Simulation summary

luzonite Ga3AlAs4 (P-43m), vanadium (V, which isn't a vacancy) on Ga's site, an ordered alloy, with the pure elements as reservoirs by rev-vdW-DF2 with HSE06 band edges (remark: not checked against measurements) => midgap formation energy 1.32 eV, ground-state defect charge for EF − EV = Eg/2 0.00 e
zinc-blende CdS (F-43m), Ir on Cd's site, with the pure elements as reservoirs by HSE06 (remark: a hybrid suits this metal reservoir poorly; not checked against measurements) => midgap formation energy 3.12 eV, ground-state defect charge for EF − EV = Eg/2 0.00 e, defect formation energy ΔHD,q (q = +3, EF = EV) 1.57 eV, defect formation energy ΔHD,q (q = +2, EF = EV) 1.61 eV, defect formation energy ΔHD,q (q = +1, EF = EV) 2.13 eV, defect formation energy ΔHD,q (q = 0, EF = EV) 3.12 eV
Ge4SeS3 (P-1, triclinic), Mg incorporated on the Ge sublattice (Mg_Ge), ordered alloy, site 2i, nearest neighbors S ×3, mean distance 2.44 Å, μ set to pure-element values by r2SCAN+rVV10 with HSE06 band edges (remark: not checked against measurements) => midgap formation energy -1.97 eV, ground-state defect charge for EF − EV = Eg/2 0.00 e
rhombohedral Bi2Te3 (R-3m), Hf on Bi's site, with the pure elements as reservoirs by HSE06 (remark: a hybrid suits this metal reservoir poorly; not checked against measurements) => midgap formation energy -1.94 eV, ground-state defect charge for EF − EV = Eg/2 1 e, defect formation energy ΔHD,q (q = +1, EF = EV) -2.37 eV
MgZnSe2 (P-4m2, tetragonal), Na in an interstitial position (Na_i), ordered structure, atoms exchanged with the bulk elements by rev-vdW-DF2 with HSE06 band edges (remark: a lower state may be missing; not checked against measurements) => midgap formation energy -0.20 eV, ground-state defect charge for EF − EV = Eg/2 1 e
Ga3AlP4 (P-43m, cubic), Ru incorporated on the Ga sublattice (Ru_Ga), ordered structure, atoms exchanged with the bulk elements by HSE06 (remark: a hybrid suits this metal reservoir poorly; not checked against measurements) => midgap formation energy 1.83 eV, ground-state defect charge for EF − EV = Eg/2 0.00 e, defect formation energy ΔHD,q (q = +1, EF = EV) 0.98 eV, defect formation energy ΔHD,q (q = 0, EF = EV) 1.83 eV, defect formation energy ΔHD,q (q = -1, EF = EV) 3.30 eV, defect formation energy ΔHD,q (q = -2, EF = EV) 5.31 eV
Al7BN8 (Cm), Mn on B's site, an ordered alloy, with the pure elements as reservoirs by HSE06 (remark: a hybrid suits this metal reservoir poorly; not checked against measurements) => midgap formation energy -0.78 eV, ground-state defect charge for EF − EV = Eg/2 -1 e, defect formation energy ΔHD,q (q = +2, EF = EV) -1.31 eV, defect formation energy ΔHD,q (q = +1, EF = EV) -0.95 eV, defect formation energy ΔHD,q (q = 0, EF = EV) -0.11 eV, defect formation energy ΔHD,q (q = -1, EF = EV) 1.75 eV
zincblende aluminium phosphide, Pt incorporated on the Al sublattice (Pt_Al), μi = μi(pure element) for every species by r2SCAN with HSE06 band edges (remark: not checked against measurements) => midgap formation energy 2.64 eV, ground-state defect charge for EF − EV = Eg/2 0.00 e
ceria (cerium dioxide), Co in an interstitial position (Co_i), μi = μi(pure element) for every species by rev-vdW-DF2 with HSE06 band edges (remark: a lower state may be missing; not checked against measurements) => midgap formation energy 1.25 eV, ground-state defect charge for EF − EV = Eg/2 2 e
MgZn3Se4 (P-43m), Zr on Zn's site, an ordered alloy, with the pure elements as reservoirs by rev-vdW-DF2 with HSE06 band edges (remark: not checked against measurements) => midgap formation energy -0.02 eV, ground-state defect charge for EF − EV = Eg/2 2 e
silicon carbodiimide nitride (Si2CN4) (Aea2, orthorhombic), Mo in an interstitial position (Mo_i), μi = μi(pure element) for every species by HSE06 (remark: a lower state may be missing; a hybrid suits this metal reservoir poorly; not checked against measurements) => midgap formation energy 2.95 eV, ground-state defect charge for EF − EV = Eg/2 0.00 e, defect formation energy ΔHD,q (q = +3, EF = EV) -1.61 eV, defect formation energy ΔHD,q (q = +2, EF = EV) -0.71 eV, defect formation energy ΔHD,q (q = +1, EF = EV) 0.74 eV, defect formation energy ΔHD,q (q = 0, EF = EV) 2.95 eV
zircon-type ZrSiO4, P in an interstitial position (P_i), μi = μi(pure element) for every species by r2SCAN with HSE06 band edges (remark: a lower state may be missing; an unsure finite-size correction; not checked against measurements) => midgap formation energy 5.33 eV, ground-state defect charge for EF − EV = Eg/2 3 e